ωB97M-V/SMD//B3LYP-D4 with no outer waters predicts that aqueous [WO2(C2H4NO2)(OH)2]⁻ (distorted octahedral, singlet, ligand bound by 1 O on N and 1 carbonyl O, protonated at amide N; ligand, in any protonation state: acetohydroxamate) has a Wiberg bond order from W to the ligand's O on N of 0.41, a Wiberg bond order from W to the ligand's carbonyl O of 0.25, a lowest Wiberg bond order from W to oxo of 1.57, a highest Wiberg bond order from W to oxo of 1.60, a lowest Wiberg bond order from W to hydroxide of 0.68 and a highest Wiberg bond order from W to hydroxide of 0.69.